First-principles data

Task: estimate the SOGGA result for Hf₂CrSi₂ (C2/m).
Answer: calculated E_gap 0.00 eV

Task: estimate the HSE06 hybrid DFT result for KNaBeGeBr₆ (R3).
Answer: calculated E_gap 4.60 eV